r²SCAN+U+rVV10 run on C2H14CuF8N2O4V2 (P-1, triclinic) finished: average copper spin moment with its induced spin polarisation included = 1 μ_B, average vanadium spin moment with its induced spin polarisation included = 1 μ_B
r²SCAN run on KMnSbSe3 (P2_1/m, monoclinic) finished: average manganese spin moment with its induced spin polarisation included = 4.8 μ_B
r²SCAN run on Sr4MgFe3O12 (strontium magnesium iron oxide) (Im-3m, cubic) finished: average iron spin moment with its induced spin polarisation included = 3.48 μ_B
r²SCAN+U run on Li3Fe(BO3)2 (P-1, triclinic) finished: average iron spin moment with its induced spin polarisation included = 5 μ_B
r²SCAN+U run on normal spinel manganese gallate finished: average manganese spin moment with its induced spin polarisation included = 5 μ_B
r²SCAN run on MgVO2 (magnesium vanadium oxide) (Fd-3m, cubic) finished: average vanadium spin moment with its induced spin polarisation included = 2.76 μ_B
r²SCAN+U+rVV10 run on RbK2VBr6 (rubidium potassium vanadium bromide) (R3, rhombohedral) finished: average vanadium spin moment with its induced spin polarisation included = 2 μ_B
r²SCAN+rVV10 run on potassium hexabromoosmate (C2/m, monoclinic) finished: average osmium spin moment with its induced spin polarisation included = 2 μ_B
r²SCAN+U run on CaTiO(PO4) (C2/c, monoclinic) finished: average titanium spin moment with its induced spin polarisation included = 1 μ_B
r²SCAN+rVV10 run on C5H8Cl3MnNO (P2_1/c, monoclinic) finished: average manganese spin moment with its induced spin polarisation included = 5 μ_B
r²SCAN+U run on cobalt aluminate (Fd-3m, cubic) finished: average cobalt spin moment with its induced spin polarisation included = 3 μ_B
r²SCAN+U run on SrEu(OH)2Br2 (Cm, monoclinic) finished: average europium spin moment with its induced spin polarisation included = 6.99 μ_B
r²SCAN run on HgCrIO6 (P312) finished: average chromium spin moment with its induced spin polarisation included = 3 μ_B
r²SCAN run on AgNi2RuO6 (silver nickel ruthenium oxide) (R3, rhombohedral) finished: average silver spin moment with its induced spin polarisation included = 0.76 μ_B, average ruthenium spin moment with its induced spin polarisation included = 1.83 μ_B
r²SCAN run on nickel phosphorus trisulfide (C2/m, monoclinic) finished: average nickel spin moment with its induced spin polarisation included = 1.88 μ_B
r²SCAN run on Hf3Mn2Cu intermetallic (P4/mmm, tetragonal) finished: average manganese spin moment with its induced spin polarisation included = 2.26 μ_B
r²SCAN+U run on FeSnF6 (iron tin fluoride) (C2/m, monoclinic) finished: average iron spin moment with its induced spin polarisation included = 4 μ_B
r²SCAN+U run on double perovskite YNMO finished: average nickel spin moment with its induced spin polarisation included = 2 μ_B, average manganese spin moment with its induced spin polarisation included = 3 μ_B
r²SCAN+U+rVV10 run on Tl2AgVCl6 (C2/m) finished: average vanadium spin moment with its induced spin polarisation included = 2 μ_B
r²SCAN run on dicobalt nitride (Pnnm, orthorhombic) (remark: With all its spins parallel, the crystal lies 28 meV per spin above this order in r2SCAN, which is far less than in the model. So its spins don't follow the model, and none of these values can be relied on) finished: average cobalt spin moment with its induced spin polarisation included = 1.04 μ_B
r²SCAN+U run on Na2CaNiF6 (sodium calcium nickel fluoride) (P2_1/c, monoclinic) finished: average nickel spin moment with its induced spin polarisation included = 2 μ_B
r²SCAN run on LiRuTeO6 (P4_2nm, tetragonal) finished: average ruthenium spin moment with its induced spin polarisation included = 3 μ_B
r²SCAN+U run on NiNb2Te2O10 (P-1, triclinic) finished: average nickel spin moment with its induced spin polarisation included = 2 μ_B
r²SCAN+rVV10 run on RbGdCdSe3 (Cmcm) finished: average gadolinium spin moment with its induced spin polarisation included = 7 μ_B
r²SCAN run on CsRbTcO4 (cesium rubidium technetium oxide) (P2_1/m, monoclinic) finished: average technetium spin moment with its induced spin polarisation included = 1 μ_B
r²SCAN run on CuMnSbO6 (P4_2nm, tetragonal) finished: average copper spin moment with its induced spin polarisation included = 1.81 μ_B, average manganese spin moment with its induced spin polarisation included = 2.96 μ_B
r²SCAN run on YPtCrO6 (P-31c) finished: average chromium spin moment with its induced spin polarisation included = 1 μ_B
r²SCAN run on Rb2CoO3 (Cmce) finished: average cobalt spin moment with its induced spin polarisation included = 4.52 μ_B
r²SCAN run on Ba2RhAuAs2 (barium rhodium gold arsenide) (P-6m2, hexagonal) finished: average rhodium spin moment with its induced spin polarisation included = 0.52 μ_B
r²SCAN+rVV10 run on CsReH2Cl8 (P-1, triclinic) finished: average rhenium spin moment with its induced spin polarisation included = 2 μ_B
r²SCAN run on Ti2Ni intermetallic (I4/mcm, tetragonal) (remark: With all its spins parallel, the crystal lies 22 meV per spin above this order in r2SCAN, which is far less than in the model. So its spins don't follow the model, and none of these values can be relied on) finished: average titanium spin moment with its induced spin polarisation included = 0.88 μ_B
r²SCAN+U+rVV10 run on rubidium tetrachloromanganate(II) (I4/mmm, tetragonal) finished: average manganese spin moment with its induced spin polarisation included = 5 μ_B